Simulation summary

r2SCAN with independent particles and LDA's gap, at 589 nm run on Ba2CdH6 (Fm-3m), gap: own, wavelength: 589, thickness: 500 finished: n(589 nm) = 2.75, birefringence at 589 nm = 0.000